Calculated properties

When the aqueous cleavage of the Si-O bond of Si(OH)2F-OSi(OH)3 (a cluster model of SiO2) by acid hydrolysis with H3O⁺ (4 further explicit waters, etchant at 1 mol/L, associative path) is calculated with LC-ωPBE-D3(BJ)/SMD//B3LYP-D4 (remark: this method missed its lab check; in ωB97M-V/SMD it lies below a neighboring minimum, so is no barrier from that side; probably too high, as the hydronium must stay beside the bond), the Gibbs energy of the second transition state relative to the separated reactants (H transfer, 25 °C) is 50.4 kJ/mol.

We ran DD-PBE0 on HSE06 geometries on the silicon-vacancy pair (Si_Y–V_Y) in cubic Y2O3 (charge -1, spin 1/2, on the Y site with 6 O at a mean 2.28 Å and the Y site with 6 O at a mean 2.28 Å, about C1 symmetry, nucleus: Y with 6 O at 2.19 to 2.53 Å, 2.19 Å from the atom with the most spin) (remark: this charge is never the stable one; the isotropic part lacks core polarization) and found that its isotropic ⁸⁹Y hyperfine coupling a is 9.22 MHz and its axial ⁸⁹Y hyperfine coupling b (A∥ = a + 2b) is 0.05 MHz.

We ran HSE06 on the sodium-sodium pair (Na_Zn–Na_Zn) in wurtzite ZnO [#186] (most stable configuration of each charge state) (remark: not checked against measurements) and found that its relaxation volume (charge -1, Fermi level at the valence band top) is 12.0 Å³, its relaxation volume (charge -1, Fermi level at the conduction band bottom) is 9.4 Å³, its slope of the formation energy with tensile biaxial strain in the (001) plane (charge -1, Fermi level at the valence band top) is -144 meV/% and its slope of the formation energy with tensile strain under uniaxial stress along [100] (charge -1, Fermi level at the valence band top) is -41 meV/%.

We ran r²SCAN ΔSCF on HSE06 geometries on an N atom (bonded to 2 Si at 1.74 to 1.75 Å and 1 Ga at 1.97 Å; 0.0 Å from the defect's centre; 1.3 Å into the amorphous Si3N4 from the interface at the Ga face (0001) of GaN) at an N dangling bond (backed by two Si and one Ga) (charge 0; spin moment 1 μB; 1.3 Å into the amorphous Si3N4 from the interface at the Ga face (0001) of GaN) in a stack of Si3N4/GaN stack with interfaces on the polar GaN faces (remark: atoms' shifts narrowly missed their lab check; one small model of the interface; the mean of any spin-split line; the carrier is trapped on other atoms nearby; includes this model's interface dipole) and found that its core-level N 1s binding-energy shift (relative to the mean line inside the GaN without the defect) is -0.38 eV.

We ran HSE06 on an O vacancy holding one H (charge 0; as H on metal; the missing O was bonded to 2 Ga and 2 Zn; nearest metals Zn at 1.8 Å, Ga at 2.1 Å, Zn at 2.6 Å, Ga at 2.8 Å and Zn at 3.1 Å) in amorphous gallium zinc oxide with an atomic Ga:Zn ratio of 1:1 (remark: not checked against measurements; a learned potential made the glass; it may ionize in a larger cell) and found that its energy relative to the mean of the two neighbouring charge states (positive if this form is never stable) is 0.46 eV.

We ran HSE06 on r²SCAN geometries on a Ga atom (bonded to 4 O; 3.24 Å from the defect) at interstitial H (charge +1; as a hydroxyl; nearest metals Ga at 2.4 Å, Ga at 2.5 Å, Ga at 3.2 Å, Ga at 3.2 Å and In at 3.5 Å) in In-Ga-Zn oxide (amorphous, 2:3:1 metal atomic ratio) (remark: such values missed their lab check; a learned potential made the glass; includes a lasting rearrangement of the glass) and found that its quadrupole coupling C_Q of ⁷¹Ga is 22.7 MHz.

When the splitting of surface-bound MoOBr2 into surface-bound MoBr2 and one oxygen adatom on the molybdenum/silicon-terminated (110) face of tetragonal MoSi2 is calculated with rev-vdW-DF2, the Mo-O distance in the transition state (breaking bond) is 2.70 Å, the magnitude of the transition state's imaginary frequency (rigid slab) is 57 cm-1, the net Bader charge on the adsorbate in the transition state is -1.86 e and the zero-point correction to the forward barrier is -0.03 eV.

When the yttrium-vacancy pair (Y_Hf–V_O) in hafnon (HfSiO4) (net charge +1 e) is calculated with r2SCAN (remark: such values missed their lab check), the initial-state O 1s binding-energy shift from the perfect crystal (one atom 2.1 Å from the defect's centre) is 0.25 eV, the initial-state O 1s binding-energy shift from the perfect crystal (one atom 2.4 Å from the defect's centre, the lower in value of 2 sorts there) is -0.20 eV, the initial-state O 1s binding-energy shift from the perfect crystal (mean over 2 atoms 2.4 Å from the defect's centre, the higher in value of 2 sorts there) is -0.04 eV, the initial-state O 1s binding-energy shift from the perfect crystal (one atom 2.5 Å from the defect's centre) is -0.24 eV, the initial-state Si 2p binding-energy shift from the perfect crystal (one atom 3.0 Å from the defect's centre) is 0.10 eV and the initial-state O 1s binding-energy shift from the perfect crystal (mean over 2 atoms 3.2 Å from the defect's centre, the lower in value of 2 sorts there) is -0.08 eV.

We ran PBEsol on a single Pd adatom at a close-packed step of Nb(110) (remark: the same calculation in r2SCAN+rVV10 missed its lab check on metal adatoms) and found that its adsorption energy at the step's foot, from the free atom (negative if bound) is -5.488 eV.

When atomic H adsorbed on Al/Sc-terminated Al3Sc(111) precovered with 2.5 Me-amd per nm² (2.03 nm² cell, Me-amd: N,N'-dimethylacetamidinate) is calculated with r²SCAN+rVV10//rev-vdW-DF2 (remark: the same calculation in rev-vdW-DF2 missed its lab check on clean surfaces; the clean surface's cell may differ in width), the change in adsorption energy from the clean surface (positive if weaker) is 0.07 eV.

When the carbon-hydrogen pair (C_Si–H_i) in quartz (SiO2) [#154] (N↑ − N↓ equivalent to 1 μB at q = 0 and 0 μB at q = -1, higher-lying local minimum at q = -1) is calculated with HSE06 (remark: it has rearranged away from the named sites; one charge is never the lowest (negative U); such values missed their lab check), the emission width at 0 K (hole capture at charge -1) is 0.77 eV.

We ran PBEsol on HSE06 geometries on the yttrium-hydrogen pair (Y_Hf–H_i) in ferroelectric orthorhombic HfO2 (charge -1, spin 1/2, about C1 symmetry, nucleus: Hf with 7 O at 2.01 to 2.27 Å and 1 H at 2.18 Å, 2.18 Å from the atom with the most spin) (remark: this charge is never the stable one; the electron may be partly the host's own) and found that its net spin on the atom (in its Voronoi cell) is 0.070 electrons.

We ran PBEsol on HSE06 geometries on the arsenic-manganese pair (As_N–Mn_Ga) in wurtzite GaN (charge +1, spin 3/2, about Cs symmetry, nucleus: Mn with 3 N at 1.89 to 1.90 Å and 1 As at 2.28 Å, part of the defect and with the most spin) (remark: not checked against measurements) and found that its quadrupole coupling eQVzz/h of ⁵⁵Mn is -73.7 MHz.

When substitutional osmium in C [#227] (charge +1, spin 1/2, about D2d symmetry, nucleus: C with 4 C at 1.53 to 1.54 Å, 5.05 Å from the atom with the most spin, mean of 4 alike) is calculated with r²SCAN on HSE06 geometries (remark: another electronic state than HSE06's), the net spin on the atom (in its Voronoi cell) is 0.000 electrons.

We ran HSE06 on the vacancy-lithium pair (V_Ge–Li_i) in diamond-cubic Ge [#227] (net magnetization 2 μB (q = -1), 1 μB (q = -2)) (remark: the spin is unsure; less sure for a partly filled level; depends on the cell's size; such barriers missed their lab check, and real ones can be far lower) and found that its Marcus capture barrier (electron capture at charge -1) is 1.19 eV and its Marcus capture barrier (hole capture at charge -2) is 0.28 eV.

We ran PBEsol ΔSCF on r²SCAN geometries on the beryllium-vacancy pair (Be_Al–V_N) in wurtzite AlN [#186] (charge +2, atom: N with 1 Be at 1.70 Å and 3 Al at 1.87 to 1.90 Å, 1.7 Å from the defect) (remark: such values missed their lab check) and found that its core-level N 1s binding-energy shift (relative to the perfect crystal) is 0.64 eV.

When an O atom (bonded to 4 In; 3.94 Å from the defect) at an O vacancy holding one H (charge -1; as H on metal; the missing O was bonded to 4 In; nearest metals In at 2.0 Å, In at 2.4 Å, Zn at 2.6 Å, In at 2.8 Å and In at 2.8 Å) in In-Ga-Zn oxide (amorphous, 10:1:1 metal atomic ratio) is calculated with HSE06 on r²SCAN geometries (remark: such values missed their lab check; a learned potential made the glass; it may ionize in a larger cell; metals trap two of the electrons, and in HSE06 such forms are almost never as stable as charge +1; includes a lasting rearrangement of the glass), the quadrupole coupling C_Q of ¹⁷O is 2.97 MHz.

We ran HISS on interstitial O near the interface of amorphous Al2O3 on amorphous InGa3Zn2O8 (6.9 Å into the amorphous InGa3Zn2O8 from interface 2, bonded to 2 O at charge +2, bonded to 1 Ga + 2 In at charge -2) (remark: one site in one model; includes a wider rearrangement of the stack; the defect moves or rebonds away from this site; not converged with the cell's size; its depth differs with its charge; the same calculation in HSE06 missed its lab check) and found that its effective correlation energy U (charge 0) is 0.79 eV and its effective correlation energy U (charge -1) is -0.98 eV.

We ran r²SCAN on HSE06 geometries on Ga on As's site next to Te on As's site in zinc-blende GaAs [F-43m] (charge 0, spin 1/2, about Cs symmetry, nucleus: Ga with 3 As at 2.45 to 2.47 Å and 1 Ga at 2.56 Å, 2.56 Å from the atom with the most spin) (remark: the isotropic part lacks core polarization; in a test radical the isotropic part was over 25% off the all-electron value) and found that its isotropic ⁶⁹Ga hyperfine coupling a is 394 MHz and its axial ⁶⁹Ga hyperfine coupling b (A∥ = a + 2b) is 66.9 MHz.

We ran r2SCAN on the defect pair of interstitial oxygen and off-center fluorine substituting for ruthenium in RuAl [#221] (CsCl structure, 108-atom host supercell) and found that its F-O distance (in the most stable configuration found) is 2.60 Å.

When an O atom (neighbours In at 2.08 Å (which has 5 O), In at 2.08 Å (5 O), In at 2.12 Å (5 O)) in low-density amorphous structure of InGaZnO4 at 4.75 grams per cubic centimetre (sample 7, generated by quenching, no defect introduced, smeared by 1 eV, energy axis anchored to the peak position measured for ZnO) is calculated with r²SCAN with half a core hole (remark: such values missed their lab check; a learned potential made the glass), the onset of the O K-edge absorption (where the cross-section reaches 0.25 Mb) is 531.50 eV, the centroid of the O K-edge absorption (over 528 to 548 eV) is 538.53 eV, the peak energy of the O K-edge absorption (1st of 3 peaks) is 533.3 eV, the peak energy of the O K-edge absorption (2nd of 3 peaks) is 539.8 eV and the peak energy of the O K-edge absorption (3rd of 3 peaks) is 544.2 eV.

We ran RPBE//rev-vdW-DF2 on the reaction CH3OH* + F* → CH3O* + HF* on Ir(100) (remark: not checked against measurements) and found that its reaction energy (each species adsorbed separately) is -0.11 eV.

When the vapor-phase ligand metathesis of TaH3I2 with AlH3 giving TaH4I and AlH2I is calculated with collision-limit rate theory on CCSD(T)//ωB97X-D3(BJ) (remark: not checked against measurements; no saddle was found, and the real rate may be far lower; one step's saddle wasn't found in DFT; the pair may be trapped as a complex), the log10 of an upper bound on the rate constant in cm³ molecule⁻¹ s⁻¹ (100 °C, high-pressure limit) is -16.6, the log10 of an upper bound on the rate constant in cm³ molecule⁻¹ s⁻¹ (200 °C, high-pressure limit) is -14.8, the log10 of an upper bound on the rate constant in cm³ molecule⁻¹ s⁻¹ (300 °C, high-pressure limit) is -13.7 and the log10 of an upper bound on the rate constant in cm³ molecule⁻¹ s⁻¹ (400 °C, high-pressure limit) is -12.8.

When the reaction O-H* + Si2Cl6 → O-Si(SiCl3)Cl2* + HCl (first ligand exchange; SiCl3 = trichlorosilyl) on hydroxylated α-Al2O3(0001), with 5.1 terminal OH and 5.1 bridging OH per nm² (1.37 nm² cell) is calculated with RPBE//r²SCAN+rVV10 (remark: r2SCAN+rVV10 missed its lab check on barriers; a higher saddle may lie on the way), the activation barrier (from the adsorbed state) is 0.28 eV, the transition-state energy (relative to the separated reactants) is 1.10 eV, the reverse barrier (from the adsorbed products) is 0.63 eV and the overall barrier (largest rise from any state to a later one, desorption included) is 1.10 eV.

When a slab model of the tetragonal ZrO2 (101) surface (P42/nmc, free-standing, 6 cation layers) (indexed on a 3.6 × 3.6 × 5.2 Å cell, with 2 H2O taken up on each face, doped with 2 Gd for Zr and 1 O vacancy per 45 Å² cell, dopants in the outermost cation layer) is calculated with PBEsol on r²SCAN+rVV10 geometries (remark: the same calculation in r2SCAN+rVV10 missed its lab check), the segregation energy from the film's middle (negative if favorable) is -0.539 eV per Gd.

When an interstitial O2 molecule in amorphous In-Ga oxide (In:Ga = 1:2) is calculated with HSE06 (remark: a learned potential made the glass; not checked against measurements; it may sooner change its charge at most sites; a lower hop is often missed; one hop doesn't show how mobile it is; the sites that gave a value needn't be typical), the standard deviation over sites beside voids of the lowest single-hop barrier (charge 0, O2 moves to another place) is 0.90 eV.

We ran LAK on r²SCAN geometries on an O atom (bonded to 1 In and 2 Ga; 2.95 Å from the defect) at interstitial H (charge +1; as a hydroxyl; nearest metals Ga at 2.3 Å, In at 2.4 Å, Ga at 2.6 Å, In at 3.0 Å and In at 3.4 Å) in amorphous In-Ga oxide (In:Ga = 2:1) (remark: such values missed their lab check; a learned potential made the glass) and found that its quadrupole coupling C_Q of ¹⁷O is 5.28 MHz.

We ran r2SCAN on a Zn atom (neighbours O at 1.93, 2.02 and 2.08 Å; H at 1.73 Å; nearest metal In at 3.09 Å; 1.73 Å from the defect) at an O vacancy holding one H (charge +1; as H on metal; the missing O was bonded to 2 In and 2 Zn; nearest metals Zn at 1.9 Å, In at 2.2 Å, In at 2.3 Å, Zn at 2.7 Å and In at 3.8 Å) in amorphous indium zinc oxide with an atomic In:Zn ratio of 5:1 (remark: such values missed their lab check; a learned potential made the glass) and found that its quadrupole coupling C_Q of ⁶⁷Zn is -12.8 MHz and its field-gradient asymmetry η is 0.13.

We ran HSE06 on r²SCAN geometries on an O atom (of a hydroxyl; neighbours Ga at 2.05 Å (which has 3 O), Zn at 2.11 Å (4 O), In at 2.34 Å (6 O); H at 0.983 Å; 0.98 Å from the defect) at interstitial H (charge -1; as a hydroxyl; nearest metals Ga at 2.3 Å, Zn at 2.4 Å, Zn at 2.7 Å, In at 2.8 Å and Ga at 2.8 Å) in amorphous In-Ga-Zn oxide (In:Ga:Zn = 1:3:2) (remark: such values missed their lab check; a learned potential made the glass; metals trap two of the electrons, and in HSE06 such forms are almost never as stable as charge +1; includes a lasting rearrangement of the glass) and found that its quadrupole coupling C_Q of ¹⁷O is -5.78 MHz and its field-gradient asymmetry η is 0.41.

When a Ga atom (bonded to 5 O at 1.86 to 2.11 Å) in In-Ga-Zn oxide (amorphous, 1:2:1 metal atomic ratio) (melt-quench model no. 7, without defects) is calculated with r²SCAN with semicore states (remark: such values missed their lab check; a learned potential made the glass), the quadrupole coupling C_Q of ⁷¹Ga is -22.9 MHz.

We ran binary-encounter-Bethe (BEB) theory on G0W0 levels//ωB97X-D3(BJ) on gaseous InCl2(NiPr2) (name: dichloro(diisopropylamido)indium) (remark: this method missed its lab check) and found that its peak total electron-impact ionization cross section is 30.5 Å².

When an O atom (of a hydroxyl; neighbours Zn at 1.97 Å (which has 4 O), Zn at 2.07 Å (4 O), In at 2.27 Å (5 O); H at 0.969 Å; 0.97 Å from the defect) at interstitial H (charge +1; as a hydroxyl; nearest metals Zn at 2.4 Å, Zn at 2.5 Å, Zn at 2.7 Å, In at 2.8 Å and Zn at 3.0 Å) in amorphous In-Zn oxide (In:Zn = 1:3) is calculated with r²SCAN ΔSCF (remark: a learned potential made the glass; without the cell's charged background, about 0.2 eV higher per unit of positive charge), the core-level O 1s binding-energy shift (relative to its element's mean in the defect-free film) is 2.58 eV.